Calculated properties

Calculations on the reaction Zr(NMe2)4 → C8H23N4Zr* + H* (by C-H scission; Zr(NMe2)4 = tetrakis(dimethylamido)zirconium) at a full inhibitor layer of acetic acid (bound by AcOH → C2H3O2* + ½ H2; 6.7 per nm²), less one molecule per cell, on pristine Cu(111) (1.48 nm² cell, gas at 10 Pa) with transition-state theory on r2SCAN+rVV10 (remark: not checked against measurements; an unconfirmed saddle; assumes that the H is carried off; the inhibitors move aside, over an unknown barrier; with estimated vibrations) yield a log10 of the site-normalized net reaction rate in s⁻¹ at 150 °C, with competing channels neglected of 1.0, a log10 of the site-normalized net reaction rate in s⁻¹ at 250 °C, with competing channels neglected of 0.0 and a log10 of the site-normalized net reaction rate in s⁻¹ at 350 °C, with competing channels neglected of -0.7.

With transition-state theory on optB88-vdW//r2SCAN+rVV10, we obtain for the reaction [C4H9S]* + Hf(OiPr)4 → OiPr* + [C4H9S]Hf(OiPr)3 (Hf(OiPr)4 = tetraisopropoxohafnium) at a full inhibitor layer of butanethiol (bound by BuSH → C4H9S* + ½ H2; 5.7 per nm²) on bare Ru(0001) (1.57 nm² cell, gas at 10 Pa) (remark: not checked against measurements; a structure isn't fully relaxed; a surface atom is drawn up, over an unknown barrier; an inhibitor lifts off the surface, over an unknown barrier; from a constrained structure, not a true saddle; the final products' energy is unknown; with estimated vibrations) a log10 of the site-normalized net reaction rate in s⁻¹ at 150 °C, with competing channels neglected of -69.7, a log10 of the site-normalized net reaction rate in s⁻¹ at 250 °C, with competing channels neglected of -57.3 and a log10 of the site-normalized net reaction rate in s⁻¹ at 350 °C, with competing channels neglected of -48.8.

Calculations on the reaction N-H* + HfCp2Cl2 → N-Hf(C5H5)2Cl* + HCl (HfCp2Cl2 = dichlorobis(cyclopentadienyl)hafnium) at a full inhibitor layer of acetic acid (bound by AcOH + NH2* → C2H3O2* + NH3; 4.3 per nm²), less one molecule per cell, on a-Si3N4 surface bearing 4.3 NH2 groups and 4.3 NH groups per nm² (1.16 nm² cell, gas at 10 Pa) with transition-state theory on optB88-vdW//r2SCAN+rVV10 (remark: not checked against measurements; a spectator ligand has slipped on or left its metal; its edge-sharing tetrahedra may be unusually reactive; one patch of a glass that a learned potential made; the slab has a lower form; with estimated vibrations) yield a log10 of the site-normalized net reaction rate in s⁻¹ at 150 °C, with competing channels neglected of -24.3, a log10 of the site-normalized net reaction rate in s⁻¹ at 250 °C, with competing channels neglected of -19.9 and a log10 of the site-normalized net reaction rate in s⁻¹ at 350 °C, with competing channels neglected of -17.1.

Calculations on the reaction Hf(OtBu)4 → C16H35HfO4* + H* (by C-H scission; Hf(OtBu)4 = tetrakis(tert-butoxo)hafnium) at a full inhibitor layer of butanethiol (bound by BuSH → C4H9* + S* + ½ H2; 2.7 per nm²), less one molecule per cell, on pristine W(110) (1.48 nm² cell, gas at 10 Pa) with transition-state theory on r2SCAN+rVV10 (remark: not checked against measurements; assumes that the H is carried off; with estimated vibrations) yield a log10 of the site-normalized net reaction rate in s⁻¹ at 150 °C, with competing channels neglected of -0.3, a log10 of the site-normalized net reaction rate in s⁻¹ at 250 °C, with competing channels neglected of -1.7 and a log10 of the site-normalized net reaction rate in s⁻¹ at 350 °C, with competing channels neglected of -2.6.

Calculations on the reaction O-H* + Ru(EtCp)2 → O-Ru(EtCp)* + EtCpH (Ru(EtCp)2 = bis(ethylcyclopentadienyl)ruthenium) at a full inhibitor layer of (dimethylamino)dimethyl(octyl)silane (bound by SiMe2(nOct)(NMe2) + H* → SiC10H23* + C2H7N; 0.7 per nm²) on SiOCH, modeled as methylated amorphous SiO2 with 2.8 Si-CH3 and 1.4 OH per nm² (1.45 nm² cell, gas at 10 Pa) with transition-state theory on optB88-vdW//r2SCAN+rVV10 (remark: not checked against measurements; one patch of a glass that a learned potential made; the slab may have a lower form; with estimated vibrations) yield a log10 of the site-normalized net reaction rate in s⁻¹ at 150 °C, with competing channels neglected of -20.4, a log10 of the site-normalized net reaction rate in s⁻¹ at 250 °C, with competing channels neglected of -16.8 and a log10 of the site-normalized net reaction rate in s⁻¹ at 350 °C, with competing channels neglected of -13.4.

With transition-state theory on rev-vdW-DF2//r2SCAN+rVV10, we obtain for the reaction Mo(CO)6 → Mo(CO)5* + CO* at a full inhibitor layer of trimethoxy(propyl)silane (bound by Si(nPr)(OMe)3 → SiC5H13O2* + CH2O* + ½ H2; 2.0 per nm²) on pristine Mo(110) (1.54 nm² cell, gas at 10 Pa) (remark: not checked against measurements; from a constrained structure, not a true saddle; other bonds change too; the inhibitors move aside, over an unknown barrier; the top may be a constrained point on the way into the layer; with estimated vibrations) a log10 of the site-normalized net reaction rate in s⁻¹ at 150 °C, with competing channels neglected of -8.3, a log10 of the site-normalized net reaction rate in s⁻¹ at 250 °C, with competing channels neglected of -6.8 and a log10 of the site-normalized net reaction rate in s⁻¹ at 350 °C, with competing channels neglected of -5.8.

Calculations on the reaction C6H11O* + H* → C6H12O at a full inhibitor layer of 3-hexyne (bound by hexyne + H* → C6H11*; 2.5 per nm²) on a-HfO2 (6.7 OH/nm²) (1.19 nm² cell) with transition-state theory on optB88-vdW//r2SCAN+rVV10 (remark: r2SCAN+rVV10 missed its lab check on layers' densities and losses; one patch of a glass that a learned potential made) yield a log10 of the site-normalized net reaction rate in s⁻¹ at 150 °C, with competing channels neglected of -1.3, a log10 of the site-normalized net reaction rate in s⁻¹ at 250 °C, with competing channels neglected of 2.6, a log10 of the site-normalized net reaction rate in s⁻¹ at 350 °C, with competing channels neglected of 5.2 and a log10 of the site-normalized net reaction rate in s⁻¹ at 450 °C, with competing channels neglected of 7.1.

Calculations on the reaction Ru(EtCp)2 → C14H17Ru* + H* (by C-H scission, on the surface's metal atoms; Ru(EtCp)2 = bis(ethylcyclopentadienyl)ruthenium) at a full inhibitor layer of aniline (bound by aniline → C6H6N* + ½ H2; 4.5 per nm²) on clean (100) surface of TiN (1.78 nm² cell, gas at 10 Pa) with transition-state theory on optB88-vdW//r2SCAN+rVV10 (remark: not checked against measurements; from a constrained structure, not a true saddle; the final products' energy is unknown; with estimated vibrations) yield a log10 of the site-normalized net reaction rate in s⁻¹ at 150 °C, with competing channels neglected of -26.9, a log10 of the site-normalized net reaction rate in s⁻¹ at 250 °C, with competing channels neglected of -21.9 and a log10 of the site-normalized net reaction rate in s⁻¹ at 350 °C, with competing channels neglected of -18.5.

Calculations on the reaction O-H* + MoCl5 → O-MoCl4* + HCl at a full inhibitor layer of aniline (bound by aniline + OH* → C6H6N* + H2O; 4.5 per nm²), less one molecule per cell, on amorphous Al2O3 with 7.2 OH per nm² (1.11 nm² cell, gas at 10 Pa) with transition-state theory on rev-vdW-DF2//r2SCAN+rVV10 (remark: not checked against measurements; a surface atom is drawn up, over an unknown barrier; an unconfirmed saddle; one patch of a glass that a learned potential made; the slab has a lower form; with estimated vibrations) yield a log10 of the site-normalized net reaction rate in s⁻¹ at 250 °C, with competing channels neglected of -16.0, a log10 of the site-normalized net reaction rate in s⁻¹ at 400 °C, with competing channels neglected of -13.0 and a log10 of the site-normalized net reaction rate in s⁻¹ at 550 °C, with competing channels neglected of -11.1.

With transition-state theory on HSE06-D3(BJ)//r2SCAN+rVV10, we obtain for the reaction [C6H5N]H* + MoO2Cl2 → [C6H5N]MoOCl2(OH)* at a full inhibitor layer of aniline (bound by aniline + OH* → C6H6N* + H2O; 3.9 per nm²) on a-Ta2O5 (4.7 OH/nm²) (1.27 nm² cell, gas at 10 Pa) (remark: not checked against measurements; one patch of a glass that a learned potential made; the product can fall back, so it assumes a further step that takes 1 s; the slab has a lower form; with estimated vibrations) a log10 of the site-normalized net reaction rate in s⁻¹ at 250 °C, with competing channels neglected of -18.6, a log10 of the site-normalized net reaction rate in s⁻¹ at 400 °C, with competing channels neglected of -17.8 and a log10 of the site-normalized net reaction rate in s⁻¹ at 550 °C, with competing channels neglected of -17.3.

With transition-state theory on r2SCAN+rVV10, we obtain for the reaction O-H* + MoF6 → O-MoF5* + HF on Mo native oxide, modeled as a-MoO3 with 4.1 OH/nm² (1.46 nm² cell, gas at 10 Pa) (remark: this method missed its lab check on sticking probabilities; a higher saddle may lie on the way; an unconfirmed saddle; an upper limit; from a constrained structure, not a true saddle; one patch of a glass that a learned potential made) a log10 of the site-normalized net reaction rate in s⁻¹ at 150 °C, with competing channels neglected of -7.8, a log10 of the site-normalized net reaction rate in s⁻¹ at 250 °C, with competing channels neglected of -6.3, a log10 of the site-normalized net reaction rate in s⁻¹ at 350 °C, with competing channels neglected of -5.3 and a log10 of the site-normalized net reaction rate in s⁻¹ at 450 °C, with competing channels neglected of -4.5.

With transition-state theory on optB88-vdW//r2SCAN+rVV10, we obtain for the reaction [C2H3O2]* + HfCl4 → Cl* + [C2H3O2]HfCl3 at a full inhibitor layer of acetic acid (bound by AcOH + OH* → C2H3O2* + H2O; 3.4 per nm²) on amorphous WO3 with 4.1 OH per nm² (a model of tungsten's native oxide) (1.46 nm² cell, gas at 10 Pa) (remark: not checked against measurements; an unconfirmed saddle; one patch of a glass that a learned potential made; with estimated vibrations) a log10 of the site-normalized net reaction rate in s⁻¹ at 150 °C, with competing channels neglected of -12.1, a log10 of the site-normalized net reaction rate in s⁻¹ at 250 °C, with competing channels neglected of -8.3 and a log10 of the site-normalized net reaction rate in s⁻¹ at 350 °C, with competing channels neglected of -7.1.

Calculations on the reaction O-H* + HfCp(OMe)3 → O-Hf(OMe)3* + CpH (HfCp(OMe)3 = (cyclopentadienyl)trimethoxohafnium) on amorphous TiO2 with 4.1 OH per nm² (1.46 nm² cell, gas at 10 Pa) with transition-state theory on r2SCAN+rVV10 (remark: this method missed its lab check on sticking probabilities; a higher saddle may lie on the way; one patch of a glass that a learned potential made; with estimated vibrations) yield a log10 of the site-normalized net reaction rate in s⁻¹ at 150 °C, with competing channels neglected of 0.9, a log10 of the site-normalized net reaction rate in s⁻¹ at 250 °C, with competing channels neglected of 3.1, a log10 of the site-normalized net reaction rate in s⁻¹ at 350 °C, with competing channels neglected of 3.1 and a log10 of the site-normalized net reaction rate in s⁻¹ at 450 °C, with competing channels neglected of 1.7.